1. Pd_6 on Ru(0001)-(2×2)-O (0.25 ML, hcp sites): r2SCAN+rVV10 (remark: the slab's magnetism may be an artefact; this method missed its lab check; reactions weren't searched for, so a lower one may exist) energy of a form that breaks surface bonds, relative to the lowest intact form -0.86 eV
2. cluster of 3 Ru atoms on the bare RuO₂(110) surface: GGA-PBEsol (remark: the slab's magnetism may be an artefact; the same calculation in r2SCAN+rVV10 missed its lab check; reactions weren't searched for, so a lower one may exist) energy of a form that breaks surface bonds, relative to the lowest intact form -0.29 eV